InSiAsS in R3m, carriers: electrons by HSE06 → me* (HSE06 w/o SOC, lightest direction) 0.28 m_e, me* (HSE06 w/o SOC, heaviest direction) 0.64 m_e, assured conduction-band density of states effective mass at the HSE06 level without spin–orbit interaction 1.01 m_e, conduction-band complexity factor from non-SOC HSE06 11.4, assured electron complexity factor (HSE06, no SOC) 5.3, smallest direct gap from the lowest conduction band to the next higher band near the conduction band minimum (HSE06, no spin-orbit coupling) 0.46 eV